* N2O4 (dinitrogen tetraoxide) (space group P-1), hole-type charge carriers: r²SCAN + SOC Seebeck coefficient α for a doping density of 1e+18/cm³ at 600 K 768 μV/K, Seebeck coefficient α for a doping density of 1e+19/cm³ at 600 K 569 μV/K, Seebeck coefficient α for a doping density of 1e+20/cm³ at 600 K 371 μV/K, Seebeck coefficient α for a doping density of 1e+21/cm³ at 600 K 177 μV/K
* SnHPO3 (stannous phosphite) (space group Cc), hole-type charge carriers: r²SCAN + SOC Seebeck coefficient α for a doping density of 1e+18/cm³ at 600 K 662 μV/K, Seebeck coefficient α for a doping density of 1e+19/cm³ at 600 K 464 μV/K, Seebeck coefficient α for a doping density of 1e+20/cm³ at 600 K 269 μV/K, Seebeck coefficient α for a doping density of 1e+21/cm³ at 600 K 99 μV/K
* BaGa2SiS6 (space group P1), holes: HSE06 + SOC Seebeck coefficient α for a doping density of 1e+18/cm³ at 600 K 764 μV/K, Seebeck coefficient α for a doping density of 1e+19/cm³ at 600 K 566 μV/K, Seebeck coefficient α for a doping density of 1e+20/cm³ at 600 K 368 μV/K, Seebeck coefficient α for a doping density of 1e+21/cm³ at 600 K 173 μV/K
* YCuPb (space group P63mc), electrons: r²SCAN + SOC (remark: The undoped crystal's own electrons and holes change the coefficient by 10 μV/K or more up to 10²¹ per cm³ at 300 K, up to 10²¹ at 600 K and up to 10²¹ at 900 K, and the second set's often at heavier doping and lower temperature too. Those values hang on the overlap, and on giving electrons and holes the same relaxation time. r2SCAN can close a real gap. HSE06 gives these bands no gap) Seebeck coefficient α for a doping density of 1e+18/cm³ at 600 K -29 μV/K, Seebeck coefficient α for a doping density of 1e+19/cm³ at 600 K -29 μV/K, Seebeck coefficient α for a doping density of 1e+20/cm³ at 600 K -30 μV/K, Seebeck coefficient α for a doping density of 1e+21/cm³ at 600 K -32 μV/K
* CuSi2P3 (space group Cc), conduction-band electrons: HSE06 + SOC Seebeck coefficient α for a doping density of 1e+18/cm³ at 600 K -570 μV/K, Seebeck coefficient α for a doping density of 1e+19/cm³ at 600 K -375 μV/K, Seebeck coefficient α for a doping density of 1e+20/cm³ at 600 K -200 μV/K, Seebeck coefficient α for a doping density of 1e+21/cm³ at 600 K -70 μV/K
* HgP2 (space group Pna21), conduction-band electrons: r²SCAN + SOC Seebeck coefficient α for a doping density of 1e+18/cm³ at 600 K -664 μV/K, Seebeck coefficient α for a doping density of 1e+19/cm³ at 600 K -467 μV/K, Seebeck coefficient α for a doping density of 1e+20/cm³ at 600 K -275 μV/K, Seebeck coefficient α for a doping density of 1e+21/cm³ at 600 K -115 μV/K
* BiBaBS4 (space group C2/m), hole-type charge carriers: HSE06 + SOC Seebeck coefficient α for a doping density of 1e+18/cm³ at 600 K 623 μV/K, Seebeck coefficient α for a doping density of 1e+19/cm³ at 600 K 426 μV/K, Seebeck coefficient α for a doping density of 1e+20/cm³ at 600 K 236 μV/K, Seebeck coefficient α for a doping density of 1e+21/cm³ at 600 K 86 μV/K
* SnAg2TeS2 (space group Imm2), hole-type charge carriers: HSE06 + SOC Seebeck coefficient α for a doping density of 1e+18/cm³ at 600 K 578 μV/K, Seebeck coefficient α for a doping density of 1e+19/cm³ at 600 K 382 μV/K, Seebeck coefficient α for a doping density of 1e+20/cm³ at 600 K 203 μV/K, Seebeck coefficient α for a doping density of 1e+21/cm³ at 600 K 82 μV/K